Compound, Symmetry, System, Theory, Remark, Result
Ta, Im-3m, "in tension along [100], other stresses relaxed", r²SCAN, -, transverse strain along [010] at 15% tensile strain -5.0 %; transverse strain along [010] at 16.4% tensile strain -5.4 %; transverse strain along [010] at 17.5% tensile strain -5.8 %; transverse strain along [010] at 18.1% tensile strain -6.0 %; transverse strain along [010] at 18.8% tensile strain -6.2 %; transverse strain along [010] at 20% tensile strain -6.7 %
AlN, P63mc, "ordered substitutional alloy with P occupying 1/8 of the N sites, wurtzite-type, uncharged Al8N7P cell in space group P3m1, [0001] tensile loading with all other stresses relaxed to zero", r²SCAN, -, transverse strain along [2-1-10] at 11.9% tensile strain -1.5 %; transverse strain along [2-1-10] at 12.5% tensile strain -1.5 %
SiC, P63mc, "4H polytype, in tension along [10-11], other stresses relaxed", r²SCAN, -, lateral strain ε_lat normal to the plane containing the load axis and [-12-10] at 1% longitudinal tensile strain -0.2 %; lateral strain ε_lat normal to the plane containing the load axis and [-12-10] at 2.5% longitudinal tensile strain -0.5 %; lateral strain ε_lat normal to the plane containing the load axis and [-12-10] at 5% longitudinal tensile strain -1.1 %; lateral strain ε_lat normal to the plane containing the load axis and [-12-10] at 7.5% longitudinal tensile strain -1.6 %; lateral strain ε_lat normal to the plane containing the load axis and [-12-10] at 10% longitudinal tensile strain -2.2 %; lateral strain ε_lat normal to the plane containing the load axis and [-12-10] at 12.5% longitudinal tensile strain -2.7 %
Si, Fd-3m, "ordered substitutional alloy with Ga occupying 1/16 of the Si sites, neutral Si15Ga supercell, space group F-43m, uniaxial tension along [111], all other stress components relaxed", r²SCAN, -, transverse strain along [1-10] at 15% tensile strain -2.1 %; transverse strain along [1-10] at 17.5% tensile strain -2.1 %; transverse strain along [1-10] at 20% tensile strain -2.3 %; transverse strain along [1-10] at 22.5% tensile strain -2.5 %
orthorhombic NiSi, Pnma, "MnP structure with b < a < c, under uniaxial tensile stress in the [011] direction", r²SCAN, the structure may change to another form before the highest stress, lateral strain ε_lat normal to the plane containing the load axis and [100] at 8.8% longitudinal tensile strain -2.4 %; lateral strain ε_lat normal to the plane containing the load axis and [100] at 9.4% longitudinal tensile strain -2.7 %; lateral strain ε_lat normal to the plane containing the load axis and [100] at 10% longitudinal tensile strain -2.9 %; lateral strain ε_lat normal to the plane containing the load axis and [100] at 11.2% longitudinal tensile strain -3.3 %; lateral strain ε_lat normal to the plane containing the load axis and [100] at 11.9% longitudinal tensile strain -3.4 %; lateral strain ε_lat normal to the plane containing the load axis and [100] at 12.5% longitudinal tensile strain -3.6 %
cubic CdTe, F-43m, under [110] uniaxial tensile stress, r²SCAN, -, transverse strain along [001] at 15% tensile strain -12.1 %; transverse strain along [001] at 17.5% tensile strain -14.6 %; transverse strain along [001] at 20% tensile strain -17.2 %; transverse strain along [001] at 22.5% tensile strain -19.9 %; transverse strain along [001] at 23.8% tensile strain -21.4 %; transverse strain along [001] at 25% tensile strain -22.8 %
cubic PtAl2, Fm-3m, "fluorite structure, uniaxial tension along [111], all other stress components relaxed", r²SCAN, past the first instability in r2SCAN, transverse strain along [1-10] at 32.5% tensile strain -8.8 %; transverse strain along [1-10] at 35% tensile strain -9.0 %; transverse strain along [1-10] at 37.5% tensile strain -9.1 %
GaAs, F-43m, "ordered substitutional alloy with C occupying 1/8 of the Ga sites, neutral Ga7CAs8 supercell, space group F-43m, uniaxial tension along [111], all other stress components relaxed", r²SCAN, "the structure may change to another form before the highest stress; run without spin, though a magnetic state lies lower at the highest stress", lateral strain ε_lat normal to the plane containing the load axis and [1-10] at 22.5% longitudinal tensile strain -1.8 %
hexagonal Ru, P63/mmc, under [10-11] uniaxial tensile stress, r²SCAN, -, transverse strain along [-12-10] at 1% tensile strain -0.2 %; transverse strain along [-12-10] at 2.5% tensile strain -0.5 %; transverse strain along [-12-10] at 5% tensile strain -1.0 %; transverse strain along [-12-10] at 7.5% tensile strain -1.4 %; transverse strain along [-12-10] at 8.8% tensile strain -1.6 %; transverse strain along [-12-10] at 10% tensile strain -1.8 %
tetragonal WSi2, I4/mmm, "C11b phase, under uniaxial tensile stress along [110]", r²SCAN, past the first instability in r2SCAN, lateral strain ε_lat normal to the plane containing the load axis and [001] at 27.5% longitudinal tensile strain -2.4 %
RuAl, Pm-3m, "in tension along [100], other stresses relaxed", r²SCAN, -, lateral strain ε_lat normal to the plane containing the load axis and [010] at 1% longitudinal tensile strain -0.3 %; lateral strain ε_lat normal to the plane containing the load axis and [010] at 2.5% longitudinal tensile strain -0.8 %; lateral strain ε_lat normal to the plane containing the load axis and [010] at 5% longitudinal tensile strain -1.5 %; lateral strain ε_lat normal to the plane containing the load axis and [010] at 7.5% longitudinal tensile strain -2.1 %; lateral strain ε_lat normal to the plane containing the load axis and [010] at 10% longitudinal tensile strain -2.8 %; lateral strain ε_lat normal to the plane containing the load axis and [010] at 12.5% longitudinal tensile strain -3.4 %
hexagonal TaN, P-6m2, "WC-type, uniaxial tension along [10-10], other stress components relaxed", r²SCAN, -, transverse strain along [-12-10] at 15% tensile strain -2.5 %; transverse strain along [-12-10] at 17.5% tensile strain -2.7 %; transverse strain along [-12-10] at 20% tensile strain -2.9 %; transverse strain along [-12-10] at 22.5% tensile strain -3.1 %
cubic InP, F-43m, under [210] uniaxial tensile stress, r²SCAN, -, lateral strain ε_lat normal to the plane containing the load axis and [001] at 15% longitudinal tensile strain -0.6 %; lateral strain ε_lat normal to the plane containing the load axis and [001] at 17.5% longitudinal tensile strain -0.3 %; lateral strain ε_lat normal to the plane containing the load axis and [001] at 20% longitudinal tensile strain 0.1 %; lateral strain ε_lat normal to the plane containing the load axis and [001] at 22.5% longitudinal tensile strain 0.5 %; lateral strain ε_lat normal to the plane containing the load axis and [001] at 25% longitudinal tensile strain 0.9 %; lateral strain ε_lat normal to the plane containing the load axis and [001] at 26.2% longitudinal tensile strain 1.0 %
cubic W, Im-3m, under [110] uniaxial tensile stress, r²SCAN, -, transverse strain along [001] at 1% tensile strain -0.2 %; transverse strain along [001] at 2.5% tensile strain -0.5 %; transverse strain along [001] at 5% tensile strain -1.0 %; transverse strain along [001] at 7.5% tensile strain -1.4 %; transverse strain along [001] at 10% tensile strain -1.9 %; transverse strain along [001] at 12.5% tensile strain -2.4 %
Ge, Fd-3m, "ordered alloy with Si on 1 of 8 Ge sites, neutral Ge7Si cell of symmetry P-43m, in tension along [111], other stresses relaxed", r²SCAN, -, transverse strain along [1-10] at 15% tensile strain -1.2 %; transverse strain along [1-10] at 17.5% tensile strain -1.3 %; transverse strain along [1-10] at 20% tensile strain -1.5 %; transverse strain along [1-10] at 22.5% tensile strain -1.4 %
NbN, Fm-3m, "in tension along [110], other stresses relaxed", r²SCAN, "in r2SCAN the structure is unstable, or nearly so, even before it's strained", transverse strain along [001] at 1% tensile strain -0.1 %; transverse strain along [001] at 2.5% tensile strain -0.2 %; transverse strain along [001] at 5% tensile strain -0.6 %; transverse strain along [001] at 6.2% tensile strain -0.8 %; transverse strain along [001] at 6.6% tensile strain -0.8 %; transverse strain along [001] at 6.9% tensile strain -0.9 %
rhombohedral Al2O3, R-3c, "corundum lattice, compressive loading in the [10-10] direction, remaining stresses relaxed to zero", r²SCAN, past the first instability in r2SCAN, transverse strain ε_[-12-10] under an applied compressive strain of 20% 4.9 %; transverse strain ε_[-12-10] under an applied compressive strain of 22% 5.3 %; transverse strain ε_[-12-10] under an applied compressive strain of 24% 5.9 %; transverse strain ε_[-12-10] under an applied compressive strain of 25% 6.2 %; transverse strain ε_[-12-10] under an applied compressive strain of 25.5% 6.7 %
cubic Cu, Fm-3m, "under uniaxial compression along [110], all other stress components relaxed", r²SCAN, -, transverse strain perpendicular to the loading direction and to [001] at 0.8% compressive strain -0.1 %; transverse strain perpendicular to the loading direction and to [001] at 2% compressive strain -0.3 %; transverse strain perpendicular to the loading direction and to [001] at 4% compressive strain -0.4 %; transverse strain perpendicular to the loading direction and to [001] at 6% compressive strain -0.6 %
Rh, Fm-3m, "in tension along [111], other stresses relaxed", r²SCAN, "run without spin, though a magnetic state lies lower at the highest stress", lateral strain ε_lat normal to the plane containing the load axis and [1-10] at 1% longitudinal tensile strain -0.2 %; lateral strain ε_lat normal to the plane containing the load axis and [1-10] at 2.5% longitudinal tensile strain -0.5 %; lateral strain ε_lat normal to the plane containing the load axis and [1-10] at 5% longitudinal tensile strain -0.9 %; lateral strain ε_lat normal to the plane containing the load axis and [1-10] at 7.5% longitudinal tensile strain -1.3 %
cubic Mo, Im-3m, "uniaxial tension along [100] superimposed on a constant hydrostatic pressure of 4 GPa, other stress components relaxed, stress and strain relative to the hydrostatic state", r²SCAN, -, transverse strain along [010] at 15% tensile strain -4.2 %
hexagonal ZnO, P63mc, "wurtzite, uniaxial tension along [0001], all other stress components relaxed", r²SCAN, -, transverse strain along [2-1-10] at 15% tensile strain -3.8 %; transverse strain along [2-1-10] at 16.6% tensile strain -3.7 %; transverse strain along [2-1-10] at 17.5% tensile strain -3.4 %; transverse strain along [2-1-10] at 18.1% tensile strain -3.3 %; transverse strain along [2-1-10] at 18.8% tensile strain -2.6 %; transverse strain along [2-1-10] at 20% tensile strain 0.9 %
Co, P63/mmc, "under a constant hydrostatic tension of 2 GPa, in tension along [2-1-10], other stresses relaxed, stress and strain counted from the hydrostatic state", PBEsol, -, transverse strain along [0001] at 1% tensile strain -0.2 %; transverse strain along [0001] at 2.5% tensile strain -0.4 %; transverse strain along [0001] at 5% tensile strain -0.8 %; transverse strain along [0001] at 6.2% tensile strain -1.1 %; transverse strain along [0001] at 7.5% tensile strain -1.3 %; transverse strain along [0001] at 8.4% tensile strain -1.5 %
cubic C, Fd-3m, "under uniaxial compression along [100], all other stress components relaxed", r²SCAN, -, transverse strain perpendicular to the loading direction and to [010] at 12% compressive strain 2.1 %; transverse strain perpendicular to the loading direction and to [010] at 14% compressive strain 2.7 %; transverse strain perpendicular to the loading direction and to [010] at 16% compressive strain 3.3 %; transverse strain perpendicular to the loading direction and to [010] at 18% compressive strain 4.2 %; transverse strain perpendicular to the loading direction and to [010] at 20% compressive strain 5.1 %; transverse strain perpendicular to the loading direction and to [010] at 22% compressive strain 6.1 %
cubic TiN, Fm-3m, under [100] uniaxial tensile stress, r²SCAN, past the first instability in r2SCAN, lateral strain ε_lat normal to the plane containing the load axis and [010] at 10% longitudinal tensile strain -1.4 %; lateral strain ε_lat normal to the plane containing the load axis and [010] at 12.5% longitudinal tensile strain -1.8 %; lateral strain ε_lat normal to the plane containing the load axis and [010] at 15% longitudinal tensile strain -2.1 %; lateral strain ε_lat normal to the plane containing the load axis and [010] at 17.5% longitudinal tensile strain -2.4 %